First-principles data

V8O6(OH)10S (P-1, #2)
functional: r2SCAN meta-GGA
ΔE_f: -1.9 eV atom⁻¹

ThPtGe (P63/mmc)
functional: r2SCAN meta-GGA
ΔE_f: -1.2 eV atom⁻¹

ordered Cs0.75K2.25B6O10Br (Cm, #8)
functional: r2SCAN meta-GGA
ΔE_f: -2.5 eV atom⁻¹

cubic Mg2Ge
functional: SCAN
ΔE_f: -0.3 eV atom⁻¹
experimental value: formation enthalpy -115 kJ/mol (CaF2 type (C1), 298 K)

indium rhenium nitride (InRe3N6) (P31, #144)
functional: r2SCAN meta-GGA
ΔE_f: -0.2 eV atom⁻¹

titanium molybdenum nitride (Ti21Mo7N30) (P-31m, #162)
functional: r2SCAN meta-GGA
ΔE_f: -1.5 eV atom⁻¹

Zr2Ni2H5 (Amm2)
functional: r2SCAN meta-GGA
ΔE_f: -0.5 eV atom⁻¹

Ti12N13 (P-3m1)
functional: r2SCAN+rVV10
ΔE_f: -1.9 eV atom⁻¹